| formula | symmetry | system | functional | effective mass of electrons [m0] |
|---|---|---|---|---|
| AuBiF4 | Cmmm | - | revTPSS | 0.66 |
| PbZrO$_{3}$ | No. 62 | +3% uniaxial strain along [010], other dimensions held | DFT (PBEsol) | 0.40 |